crystal	space group	theory	result
Am2NpO6	P-3m1	r2SCAN meta-GGA	electronic density of states N(EF) with SO coupling 0.76 per eV per atom
Al3RhTi12	P4/mmm	r2SCAN meta-GGA	net magnetization 0.00 μB per atom